First-principles data

When STaTe₃Zr (P3m1, No. 156) (under biaxial strain of -1.5% in the (0001) plane) is calculated with HSE06+D3(BJ), the volume per atom is 24 Å^3/atom.

When Zn2Pb2AsP2Sb (P1) is calculated with r²SCAN, the volume per atom is 27 Å^3/atom.

When HfZrS3Te (P3m1) is calculated with r²SCAN+rVV10, the volume per atom is 25 Å^3/atom.

When ordered In₀.₂₅Al₀.₇₅Sb₀.₂₅As₀.₇₅ (Pmm2, No. 25) is calculated with PBEsol, the volume per atom is 26 Å^3/atom.